Y4ZrRh6Ge6 [Im-3m, no. 229] by r²SCAN → largest local moment 0.56 Bohr magnetons, net magnetization 0.07 T, Fermi-level spin polarization magnitude 15 %, min(E_non-FM) − E_FM 22.3 meV per magnetic atom
RuIrO5 [Cc, no. 9] by r2SCAN+rVV10 → largest local moment 0.80 Bohr magnetons, net magnetization 0.00 T, Fermi-level spin polarization magnitude 0.00 %, min(E_non-FM) − E_FM -52 meV per magnetic atom